C4Mo2SiTa [P3m1, No. 156]; LDA+SOC; near-Fermi-level density of states (DOS, window half-width ≈ 0.2 eV): 0.269 states/eV per atom
Ca3CoO6 [C2/m, No. 12]; r2SCAN+rVV10; V/N: 12.0 Å³ per atom
Br2CaI2Rb2 [I4/mmm, No. 139]; SevenNet-0 (machine-learned potential); isotropic shear modulus μ (Hill approximation): 3.37 GPa; Hill-averaged Young's modulus: 9.27 GPa; C11: 28.03 GPa; C12: 6.27 GPa; C13: 5.38 GPa; C33: 23.28 GPa
CuPt3 [Pmmm, No. 47]; DFT-PBEsol; formation energy: -0.05 eV atom⁻¹
TaTi2Co9 [P-3m1]; DFT-PBEsol; near-Fermi-level density of states (DOS, window half-width ≈ 0.4 eV): 1.313 states/eV per atom; isotropic shear modulus μ (Hill approximation): 131.4 GPa; Hill-averaged Young's modulus: 335.9 GPa; frequency of the highest optical mode at Γ in the computed cell: 300.5 1/cm; νH: 0.278; longitudinal acoustic velocity (polycrystalline average): 6.541 km s⁻¹
CHf2NNb2 [Cmmm, No. 65], lattice fixed to that of Hf2Zr2CN; PBEsol+DMFT; max. long-lived d moment (PM state): 0.129 Bohr magnetons; maximum short-time (τ = 0) d-shell moment: 1.726 Bohr magnetons; ratio of the quasiparticle effective mass to the band mass: 1.092
AlCl6Cs2Li [Fm-3m, No. 225]; PET-OMAD-S+D3(BJ) (machine-learned potential); isotropic shear modulus μ (Hill approximation): 16.99 GPa; Hill-averaged Young's modulus: 42.68 GPa; C11: 44.20 GPa; C12: 21.56 GPa; C44: 22.31 GPa; νH: 0.256
Ge3Si2Sn [Cm, No. 8], (001) biaxial strain, ε = +1%; DFT-HSE06; V/N: 23.9 Å³ per atom
FLaO2Pb [P2_1/m, No. 11]; DFT-PBEsol; frequency of the lowest Γ-point optical mode (negative values denote imaginary frequencies): 57.78 1/cm; relative permittivity εr (electronic contribution, averaged over directions): 4.211; long-wavelength index of refraction (isotropic average): 2.052
Sc2C [P-3m1]; DFT (LDA); frequency of the lowest Γ-point optical mode (negative values denote imaginary frequencies): 216.7 1/cm
STi2 [P6_3/mmc, No. 194]; optB88-vdW; formation energy: -1.17 eV atom⁻¹
CLu3Mg [Pm-3m, No. 221]; LAK; V/N: 23.0 Å³ per atom
C2GaO6Rb [R-3, No. 148]; DFT-PBEsol; frequency of the lowest Γ-point optical mode (negative values denote imaginary frequencies): 79.49 1/cm; relative permittivity εr (electronic contribution, averaged over directions): 2.793; long-wavelength index of refraction (isotropic average): 1.671; birefringence n∥ − n⊥ relative to the optic axis: -0.222
BTe [P-3m1, No. 164]; HSE06+D3(BJ); calculated band-gap energy: 2.28 eV
ordered SnS0.5Se1.25Te0.25 [P3m1, No. 156]; DFT (LDA); V/N: 24.3 Å³ per atom
α-H2Mg [P4_2/mnm, No. 136]; DFT (LDA); calculated band-gap energy: 3.41 eV
LaYCu2Ga2 [P-3m1], on the lattice of LaYCu2Si2; DFT-PBEsol; near-Fermi-level density of states (DOS, window half-width ≈ 0.2 eV): 0.921 states/eV per atom; direction-averaged ωp: 4.313 eV; ħω_p,ab: 4.494 eV; ħω_p,c: 3.926 eV; mean ρ0 × λ over crystal directions: 10.97 10⁻¹⁶ Ω m²; (ρλ)_ab: 10.46 10⁻¹⁶ Ω m²
GaZn5 [P-6m2, No. 187]; DFT-r2SCAN; formation energy: 0.06 eV atom⁻¹
Al2GaN2Sb [P2_1, No. 4]; DFT-r2SCAN; incompressibility: 128 GPa
Br4K2RbTl [P2/m, No. 10]; DFT-PBEsol (remark: doubtful); harmonic average of the effective mass of holes over crystal directions: 1.608 mₑ
ZrPt2S3Se3 [P3m1]; r2SCAN+D3(BJ)+SOC; calculated band-gap energy: 0.21 eV
InPtY2 [P4/mmm, No. 123]; DFT-r2SCAN; density ρ: 8.489 g/cm3; mean nearest-neighbour distance: 3.084 angstrom; a-axis lattice constant: 3.564 angstrom; unit-cell parameter c: 7.512 angstrom; mean bond length between the Pt site and its 8 nearest neighbours: 3.020 angstrom
Cu3PtTa2 [R-3m, No. 166]; PET-OMat-S (machine-learned potential); frequency of the lowest Γ-point optical mode (negative values denote imaginary frequencies): 69.85 1/cm
ordered Sr1.5Ca0.5Mg [P4/mmm, No. 123]; PET-OMAD-S (machine-learned potential); incompressibility: 17 GPa